Calculated properties

According to r²SCAN, Sr4Ti3O10 in I4/mmm has a heat of formation of -3.43 eV atom⁻¹.